{"formula": "In4GaPAs4", "sg": "Cm", "case": "(010)-oriented surface, thickness t = 4.2 Å", "xc": "DFT (r2SCAN)", "electron affinity [eV]": 3.49}
{"formula": "CsCl-type RhIn", "sg": "Pm-3m", "case": "Mn substituting for Rh, 1 in 16", "xc": "r2SCAN+rVV10", "mean density of states in a window of roughly ±0.4 eV centred on E_F [states/eV per atom]": 0.401}
{"formula": "SnGe3", "sg": "Imm2", "case": "(010)-oriented surface, 20.5-Å-thick slab passivated with hydrogen", "xc": "DFT-PBEsol", "electron work function [eV]": 4.33}
{"formula": "Mg3Y2", "sg": "P4/mmm", "case": "V_Mg^{0} (site 3 of 4), 40-atom host supercell, Y-rich regime", "xc": "DFT-PBEsol", "defect formation enthalpy ΔH_f [eV]": 1.14}
{"formula": "SrIrNi", "sg": "Imma", "xc": "hybrid DFT (HSE06)", "mean density of states in a window of roughly ±0.4 eV centred on E_F [states/eV per atom]": 0.474}
{"formula": "SnSi5C6", "sg": "P-4m2", "case": "V_C^{0} (site 2 of 3), 48-atom supercell, referenced to the pure elements", "xc": "DFT (r2SCAN)", "defect formation enthalpy ΔH_f [eV]": 4.70}
{"formula": "inverse trirutile WV2O6", "case": "(100)-oriented surface, thickness t = 4.6 Å", "xc": "DFT (r2SCAN)", "maximum site-projected spin moment [μB]": 1.516}
{"formula": "Al7P2As3Sb2", "sg": "R3m", "case": "V_P^{0} (site 2 of 2), periodic cell with 56 atoms", "xc": "hybrid DFT (HSE06)", "remark": "doubtful", "M_tot per cell [μB]": 0.500, "maximum site-projected spin moment [μB]": 0.044}